First-principles data

- CaRuSiH (space group P4/nmm, tetragonal): r2SCAN+rVV10 density 4.36 g/cm³, energy above competing phases 116 meV/atom, cohesive energy 4.64 eV/atom, states at Fermi level 0.30 per eV per atom